Simulation summary

## InMgCa in P31m, #157, neutral argon at an interstitial site, periodic cell with 27 atoms
r2SCAN meta-GGA results
largest shift of a host atom: 1.165 Å

## SnGe<sub>13</sub> in Imm2, #44, neutral interstitial germanium, periodic cell with 28 atoms
GGA-PBEsol results
largest shift of a host atom: 0.231 Å

## Sr4MoAlO8 in Cmmm, neutral Al interstitial, 28-atom cell
r2SCAN meta-GGA results
largest shift of a host atom: 0.532 Å

## Mo2N3 in Cm, neutral N interstitial, 30-atom cell
r2SCAN meta-GGA results
largest shift of a host atom: 0.648 Å

## Cu<sub>2</sub>SrB<sub>2</sub>O<sub>6</sub> in I4/mcm, #140, neutral interstitial oxygen, periodic cell with 44 atoms
r2SCAN meta-GGA results
remark: not the ground state
largest shift of a host atom: 1.102 Å

## PdIn2 in I4/mcm, neutral N interstitial, 24-atom cell
r2SCAN meta-GGA results
largest shift of a host atom: 0.140 Å

## RhBa<sub>2</sub> in P-3m1, #164, neutral hydrogen at an interstitial site, periodic cell with 27 atoms
r2SCAN meta-GGA results
largest shift of a host atom: 1.144 Å

## GaInNAs in Pmm2, #25, neutral missing gallium atom, periodic cell with 32 atoms
r2SCAN meta-GGA results
largest shift of a host atom: 0.498 Å